Calculated properties

## homoepitaxial Ru adatom at the A step of Ru(0001) (square microfacet, Ti in every third edge site)
transition-state theory on PBEsol results
remark: the same calculation in r2SCAN+rVV10 missed its lab check on barriers; the adatom is metastable, as it's lower once it enters or rearranges the surface; the added element's arrangement is assumed
jump rate per path over the step edge to the lower terrace at 25 °C: 1.3e-08 s⁻¹
jump rate per path over the step edge to the lower terrace at 100 °C: 0.00017 s⁻¹
jump rate per path over the step edge to the lower terrace at 250 °C: 8.0 s⁻¹
jump rate per path over the step edge to the lower terrace at 400 °C: 3100 s⁻¹

## calcium disilicide (R-3m), silicon vacancy (VSi)
r2SCAN meta-GGA results
remark: not checked against measurements; a lower path may exist
activation volume of migration along the c axis: 0.5 Å³
unstable-mode frequency (magnitude) at the saddle point for diffusion along [001]: 6.9 THz

## Zn/1H-NbS2 free-standing monolayer with one S2 double vacancy, both S atoms of a column removed (one Zn atom), where it lands, in a periodic sheet of 46 atoms
rev-vdW-DF2 results
WF, atom side: 5.80 eV

## brookite-type TiO2 with 2 Al on the Ti sublattice and 1 vacancy on the O sublattice per 16 formula units, lowest arrangement found, stress-free
HSE06 on r2SCAN+rVV10 geometries results
remark: the same calculation in r2SCAN+rVV10 missed its lab check; these methods wrongly put other TiO2 phases below rutile; the brookite cell's phonons weren't tested
relative phase energy E − E(rutile): -18.3 meV per formula unit

## InGaZnO4 (P2/m), In on Zn's site, Ga and Zn ordered in rows, charge +1, atom: In with 5 O at 2.05 to 2.25 Å, part of the defect
r2SCAN ΔSCF results
remark: such values missed their lab check, which had only other elements
In 3d core-level shift with respect to the site-averaged pristine bulk value: 0.68 eV
In 3d BE shift due to initial-state effects, relative to the pristine bulk value averaged over In sites: 0.69 eV
core-hole screening component of the In 3d XPS chemical shift with respect to the mean over indium sites in the defect-free crystal: -0.01 eV

## gas-phase reaction BiH2(NHMe) → BiH3 + HN=CH2
ωB97M-V//PBE0-D3(BJ) results
remark: not checked against measurements
reaction enthalpy at 298 K: 75.1 kJ mol⁻¹
Δ_rG (298 K, 1 bar): 33 kJ mol⁻¹
Δ_rG (500 K, 1 bar): 4 kJ mol⁻¹
Δ_rG (700 K, 1 bar): -24 kJ mol⁻¹

## gaseous Ir(NH2), name: amidoiridium
ωB97M-V//ωB97X-D3(BJ) results
remark: not a one-electron transition, so may not be a spectrum's first strong band
proportion of Ir 5d character in the vertically ionised molecular orbital: 100 %
r_rms (ionized orbital, vertical ionization): 1.0 Å

## exchange equilibrium [SnF5(OH)]^2- + HF <=> [SnF6]^2- + H2O in aqueous medium
PBE0-D3(BJ)/SMD//B3LYP-D4 with no outer waters results
remark: not checked against measurements, and ωB97M-V/SMD's mean absolute error on binding constants is 8.1 log units
decadic logarithm of K_eq at 25 °C: 7.7

## 4H-SiC (P63mc), B on Si's site next to O on C's site, 4H polytype, charge 0, spin 1/2, on the hexagonal site of C and the quasi-cubic site of Si, about Cs symmetry, nucleus: C with 4 Si at 1.88 to 1.90 Å, 4.4 Å from the atom with the most spin, mean of 2 alike
r2SCAN on HSE06 geometries results
integrated spin magnetization in the atom's Voronoi volume: 0.012 electrons

## gas-phase negative ion formation via e⁻ + SiFI2 → SiFI + I⁻
CCSD(T)//ωB97X-D3(BJ) results
remark: not checked against measurements
thermochemical threshold E_th(0 K): -1.63 eV

## Si0.5Ge0.5(100) with OH on each dimer's Si and H on its Ge, on alternate sides of the row, with adsorbed TiCl4, coverage 0.82 per nm², intact
r2SCAN+rVV10 results
remark: one random arrangement of the alloy
shortest adsorbate–surface Ti–O distance: 2.18 Å
smallest H-acceptor separation among surface-donated O-H···Cl hydrogen bonds: 2.36 Å
largest Ti-Cl bond length change, adsorbed minus free molecule: 0.062 Å

## beta-silicon nitride, nitrogen antisite on the silicon site (NSi), net spin 1 μB at charge +2 and 0 μB at charge +1
HSE06 hybrid DFT results
remark: a lower electronic state was found; one vibration describes it poorly; from an extrapolated curve; such values missed their lab check
S (q = +2, from the q = +1 geometry): 45

## one Sn atom replacing one Al atom 4.0 Å under the Al-terminated (110) face of Al3Ta
r2SCAN+rVV10 on rescaled rev-vdW-DF2 geometries results
remark: the same calculation in rev-vdW-DF2 missed its lab check on pure metals
E_sub (Sn replacing Al, solid α-Sn and solid Al references): 1.43 eV

## Si(100)-(2×1), with one OH and one H on each dimer, and every OH on the same side of the row, surface O atom (bonded to H and Si, and to Mo of the adsorbate; donating an H bond to O; level with the adsorbate-free surface's top heavy atom) beside intact adsorbed MoO2Cl2, coverage 0.85 per nm²
PBEsol ΔSCF on r2SCAN+rVV10 geometries results
remark: its lab check passed, but had no case like this; at best metastable, as a reacted form is lower
BE(O 1s) relative to E_vac of the surface prior to adsorption (single-line experimental calibration): 537.21 eV

## amorphous In-Ga-Zn oxide (In:Ga:Zn = 3:1:1), O atom (bonded to 2 In, 1 Ga and 1 Zn; 2.50 Å from the defect) at an O vacancy holding one H (charge -1; as H on metal; the missing O was bonded to 2 In and 2 Zn; nearest metals Zn at 2.0 Å, In at 2.3 Å, In at 2.4 Å, Ga at 2.5 Å and Zn at 2.6 Å)
r2SCAN meta-GGA results
remark: such values missed their lab check; a learned potential made the glass; it may ionize in a larger cell; metals trap two of the electrons, and in HSE06 such forms are almost never as stable as charge +1; the sign means little, as η is near 1
C_Q (e²qQ/h) of ¹⁷O: -3.68 MHz
EFG asymmetry parameter η: 0.93

## 3-layer stack of MoSi2N4 in AbBcBbA BaAcAaB AbBcBbA stacking, sites lettered from the bottom, anions in capitals
HSE06 on r2SCAN+rVV10 geometries results
remark: not checked against measurements
⟨φ⟩_2 − ⟨φ⟩_1 (layer averages of the electrostatic potential at the atoms, numbered from the lowest layer): 6.0 mV
⟨φ⟩_3 − ⟨φ⟩_2 (layer averages of the electrostatic potential at the atoms, numbered from the lowest layer): -6.0 mV